When Pd_Cu (next to 3 Ga and 6 La) in LaCuGa [#157] (1-in-18 replacement) is calculated with DFT-r2SCAN, the density of states within about 0.4 eV of the Fermi level is 0.531 states/eV per atom.
When TaSiC2 [#8] is calculated with DFT-r2SCAN, the density of states within about 0.4 eV of the Fermi level is 0.281 states/eV per atom.
When Ti16Cu2Ag9 [C2/m] (close pair) is calculated with DFT-PBEsol, the density of states within about 0.4 eV of the Fermi level is 0.865 states/eV per atom and the interaction energy of the pair (negative for attraction) is 0.037 eV.
When Ag_V in zircon gadolinium vanadate (1-in-6 replacement) is calculated with DFT-HSE06, the calculated gap between filled and empty levels is 1.485 eV, the net spin moment of the cell is 44 μB and the largest spin moment on one atom is 6.952 μB.
We ran DFT-HSE06 on the (100) surface of InAlSe2 [P-1] (14.8 Å film) and found that its calculated band gap is 1.44 eV.
When Pd3NiGa4 [#146] is calculated with r²SCAN+rVV10, the formation energy is -0.58 eV per atom.
When the In2Ga2AlSb5 (100) surface [#119] (d_slab = 4.4 Å) is calculated with DFT-PBEsol, the surface energy is 0.43 J/m².
When Fe2Co2Al7 [#12] is calculated with DFT-HSE06, the density of states within about 0.4 eV of the Fermi level is 0.160 states/eV per atom, the spin polarisation near the Fermi level is 12.96 % and the largest spin moment on one atom is 2.376 μB.
When Zr2Sn4S5ClSe6 [#156] (intermediate pair configuration) is calculated with r²SCAN+D3(BJ)-ATM, the interaction energy of the pair (negative for attraction) is 0.140 eV.
We ran PET-OMat-S (machine-learned potential) on Ni_Ge (site 1 of 2) in ST12 germanium (1-in-48 replacement) and found that its substitution energy is 1.02 eV.
When the (010) surface of LaN2 [C2/c] (8.2 Å film) is calculated with r²SCAN+SOC (remark: doubtful: it includes the strain energy of another functional's geometry), the surface energy is 1.10 J/m².
When KRbNaIrBr6 [#8] is calculated with DFT (LDA) (remark: doubtful: it includes the strain energy of another functional's geometry), the energy of mixing from Rb2NaIrBr6 and K2NaIrBr6 in the P-3m1 structure is 0.243 meV/atom.
When V_Se^{0} (site 2 of 3) in wurtz-stannite AgCd2GaSe4 (relative to the pure elements, supercell of 32 atoms) is calculated with PET-MAD-S 1.6 (machine-learned potential), the formation energy is 2.66 eV.
When Hf3Te2 [#139] is calculated with HSE06+D3(BJ), the density of states within about 0.2 eV of the Fermi level is 0.325 states/eV per atom.
When TiMnO4 [#13] is calculated with SevenNet-0 (machine-learned potential) (remark: not the ground state), the volume is 10.1 Å³ per atom.
We ran DFT-PBEsol on the (001) surface of ScFe4Si2 [P42/mnm] (3.7 Å film) and found that its density of states within about 0.2 eV of the Fermi level is 1.165 states/eV per atom, its spin polarisation near the Fermi level is -29.77 % and its largest spin moment on one atom is 2.120 μB.